DFT results

Formula  Space group  Case  Method  Result
AgCuAl2S4  I-42m  -  the study of doping limits (r2SCAN, against HSE06's band edges)  n-type doping limit below the CBM 1.29 eV; p-type pinning energy relative to the VBM -0.25 eV
TiMoB2  Amm2  (001) face  r²SCAN  DFT-r2SCAN adsorption energy of atomic fluorine -2.55 eV